First-principles data

We ran r2SCAN on the vacancy–vacancy complex (Vac_O–Vac_O) in monoclinic HfO2 [No. 14] (O sites with 4 Hf ligands, mean bond length 2.20 Å, and 3 Hf ligands, mean bond length 2.08 Å, net spin moment 1 μB when the charge is +1 and 0 μB when it is 0) (remark: such energies were too low in their lab check) and found that its classical (Franck-Condon) emission energy for radiative electron capture at charge +1 is 0.48 eV and its vertical optical ionization energy, electron to the conduction band, initial charge state 0 is 1.93 eV.